Computed values

We ran rev-vdW-DF2 on an adlayer of MoCp on Si-terminated Mo5Si3(110) (1.01 nm² cell) and found that its Φ(θ = 4.0 nm⁻²) is 3.52 eV and its mean Bader charge per adsorbate at 4.0 per nm² is 0.11 e.

When an unsupported 1.87-nm-thick nanosheet with (110) faces, made of TaN (tantalum(III) nitride) (#225) (12-layer slab) is calculated with RPBE on rescaled r2SCAN geometries (remark: this method missed its lab check on elements' work functions), the Φ is 4.06 eV.

When PF3 adsorbed on Rh(100) (supercell area of 1.16 nm²) is calculated with rev-vdW-DF2, the Φ(θ = 0.9 nm⁻²) is 5.51 eV, the mean Bader charge per adsorbate at 0.9 per nm² is 0.04 e, the Φ(θ = 1.7 nm⁻²) is 5.60 eV, the mean Bader charge per adsorbate at 1.7 per nm² is 0.05 e, the Φ(θ = 2.6 nm⁻²) is 5.68 eV and the mean Bader charge per adsorbate at 2.6 per nm² is 0.06 e.

When initially bare ZrN(100), after adsorbing 14.3 F per nm² (0.84 nm² cell) is calculated with RPBE//r2SCAN+rVV10 (remark: a rebuilt layer, which a real surface needn't reach; the slab may be too thin), the electron work function is 5.71 eV and the work function change relative to the unmodified surface is 3.59 eV.

We ran RPBE//r2SCAN+rVV10 on initially unpassivated niobium (110) surface with sulfur adsorbed to an areal density of 13.0 atoms/nm² (0.92 nm² supercell) (remark: a rebuilt layer, which a real surface needn't reach; r2SCAN+rVV10 missed its lab check on level shifts) and found that its electron work function is 3.94 eV and its work function change relative to the unmodified surface is -0.44 eV.

When a free-standing 1.62 nm thick (10-10) film of NbSi2 (P6222) (23 atomic layers, both faces Si-terminated and cut 0.66 Å above the next Si layer) is calculated with r2SCAN meta-GGA (remark: this method missed its lab check on elements' work functions), the Φ is 4.41 eV.

We ran PBEsol on rescaled r2SCAN geometries on a free-standing 1.3 nm thick (110) film of Al3Sc (Pm-3m) (9 atomic layers, both faces Al-terminated, with 4.2 Cl atoms/nm² adsorbed in an ordered layer on the top face) (remark: this method missed its lab check on elements' work functions) and found that its electron work function W, mean of the top and bottom sides is 4.22 eV.

When initially unpassivated molybdenum (100) surface with hydrogen adsorbed to an areal density of 5.1 atoms/nm² (0.79 nm² supercell) is calculated with r2SCAN+rVV10 (remark: a rebuilt layer, which a real surface needn't reach; r2SCAN+rVV10's magnetism here may be an artefact; this method missed its lab check on level shifts), the electron work function is 4.53 eV and the work function change relative to the unmodified surface is 0.38 eV.